gas-phase reaction e + SnH2(NH3) → NH3⁺ + SnH2 + 2e by ωB97M-V//ωB97X-D3(BJ) (remark: not checked against measurements) -> thermochemical threshold at 0 K 10.91 eV